DFT results

When BiO₇Sr₄ in P2₁, #4 is calculated with r2SCAN, the avg. Bader vol. (Sr) is 17.3 Å³, the avg. Bader vol. (Bi) is 12.3 Å³ and the avg. Bader vol. (O) is 16.1 Å³.